Calculated properties

Within LAK, L12 TaRh<sub>3</sub> (space group Pm-3m) (r2SCAN-optimized geometry) is found to have a ballistic conductance per unit area across the (001) plane of 0.747 ×10¹⁵ S/m², a ballistic conductance per unit area across the (110) plane of 0.720 ×10¹⁵ S/m² and a ballistic conductance per unit area across the (111) plane of 0.733 ×10¹⁵ S/m².

YCuP<sub>2</sub> (space group P4/nmm) (r2SCAN-optimized geometry) was studied in r²SCAN, where its ballistic conductance per unit area across the (001) plane equals 0.0890 ×10¹⁵ S/m², its ballistic conductance per unit area across the (100) plane equals 0.522 ×10¹⁵ S/m², its ballistic conductance per unit area across the (110) plane equals 0.450 ×10¹⁵ S/m², its ballistic conductance per unit area across the (101) plane equals 0.488 ×10¹⁵ S/m² and its ballistic conductance per unit area across the (111) plane equals 0.435 ×10¹⁵ S/m².

Lu<sub>6</sub>Ni<sub>2</sub>Sn (space group Immm) (r2SCAN-optimized geometry with lattice parameters a < b < c) was studied in GGA-PBEsol, where its ballistic conductance per unit area across the (111) plane equals 0.202 ×10¹⁵ S/m².

Ca<sub>2</sub>MgPd<sub>2</sub> (space group Immm) (r2SCAN-optimized geometry with lattice parameters a < b < c) was studied in r²SCAN, where its ballistic conductance per unit area across the (001) plane equals 0.426 ×10¹⁵ S/m², its ballistic conductance per unit area across the (100) plane equals 0.531 ×10¹⁵ S/m², its ballistic conductance per unit area across the (010) plane equals 0.525 ×10¹⁵ S/m², its ballistic conductance per unit area across the (110) plane equals 0.549 ×10¹⁵ S/m², its ballistic conductance per unit area across the (101) plane equals 0.546 ×10¹⁵ S/m² and its ballistic conductance per unit area across the (011) plane equals 0.517 ×10¹⁵ S/m².